{"compound": "clean NiAl(110)", "system": "surface Al atom (bonded to 6 Ni and 3 Al, and to C of the adsorbate; 0.1 Å below the adsorbate-free surface's top heavy atom) beside reacted hexafluorobutadiene (split into 2 × F (on Al) and C4F4 (on Al and Ni)), coverage 1.08 × 10¹⁴ cm⁻²", "method": "r2SCAN+rVV10", "remark": "other products may be lower", "shortest bond length Al-Ni [Å]": 2.43, "longest bond length Al-Ni [Å]": 2.54, "shortest bond length Al-Al [Å]": 2.79, "longest bond length Al-Al [Å]": 2.89, "bond length Al-C (to the adsorbate) [Å]": 2.25}